First-principles data

Within vdW-DF, NbVSe4 in Pm (on the lattice of NbMoSe4) is found to have a near-Fermi-level density of states (DOS, window half-width ≈ 0.2 eV) of 0.281 states/eV per atom, a spin polarisation of the electronic states near the Fermi level of -73.75 % and a maximum local spin moment of 1.584 μ_B.
Nb3Co2Rh in Cm (at 6 GPa) was studied in PBEsol, where its atomic volume equals 13.9 Å^3/atom.
Within r2SCAN-L, orthorhombic TiCoPtAl in Pmma, orthorhombic (uniaxial strain ∥ [010]: +1.5%, transverse dimensions constant) is found to have a near-Fermi-level density of states (DOS, window half-width ≈ 0.2 eV) of 0.706 states/eV per atom.
Within HSE06, rhombohedral Hf2Mg2C in R-3m, rhombohedral (lattice fixed to that of Hf2In2C) is found to have a calculated VBM–CBM gap of 0.00 eV.